Computed values

amorphous Ta₀.₉₁Hf₀.₀₉O₂.₄₅
functional: r2SCAN+rVV10
remark: a learned potential made the glass; this method failed its lab check; its conductivities tend to be low
600 K thermal conductivity by the Allen-Feldman (AF) method: 0.807 W/m·K

amorphous HfAl2O5, Zr on Al's site, mean over sites
functional: HSE06
remark: this method failed its lab check; a learned potential made the glass
(+/0) thermodynamic transition level above the valence band edge: 4.72 eV
(+/0) thermodynamic transition level below the conduction band edge: 1.01 eV
(0/-) thermodynamic transition level above the valence band edge: 4.93 eV
(0/-) thermodynamic transition level below the conduction band edge: 0.80 eV
(+/-) thermodynamic transition level above the valence band edge: 4.83 eV
(+/-) thermodynamic transition level below the conduction band edge: 0.91 eV

amorphous SiO₂–B₂O₃–BaO–Na₂O–K₂O (69.4 mol% SiO₂, 10.8 mol% B₂O₃, 3.1 mol% BaO, 10.4 mol% Na₂O, 6.3 mol% K₂O)
functional: r2SCAN+rVV10
remark: a learned potential made the glass
cv (harmonic, 500 K): 0.955 J/g·K
cv (harmonic, 600 K): 1.01 J/g·K

amorphous Ge₀.₂₅Sb₀.₄Te₀.₃₅
functional: r2SCAN+rVV10
remark: a learned potential made the glass
density: 5.806 g/cm3
Young's modulus: 28.992 GPa
average coordination number: 2.977
bond length averaged over all bonds: 2.771 Å
formation energy relative to the pure elements: 0.081 eV atom⁻¹